Computed values

1. tetragonal SnInNi6 (P4/mmm, tetragonal), neutral indium vacancy, 32-atom cell: GGA-PBEsol mean outward shift of the defect site's first shell of neighbours -0.097 Å, largest shift of a host atom 0.103 Å
2. monoclinic V2SrO5 (P21/m, monoclinic): vdW-DF-cx largest spin moment on one atom 0.882 μB